Simulation summary

formula	system	method	remark	result
SiH4* on Ni–Si-terminated NiSi(111) with 1.3 preadsorbed Cp groups per nm²	1.54 nm² cell	rev-vdW-DF2	this method missed its lab check on clean surfaces; an adsorbed state may be short-lived	ΔE_ads (negative for stable adsorption) -0.26 eV
reaction TaI5* + SiI3* → TaI4* + SiI4* on the Si-terminated TaSi2(10-12) surface	-	rev-vdW-DF2	this method missed its lab check; close to its periodic image, so may depend on the cell's size; a lower path, on which other bonds change too, may exist; the barrier may be far too high, as the path may not begin at the reactant's lowest pose; further bonds break past the saddle	E_act vs. separately adsorbed reactants 0.89 eV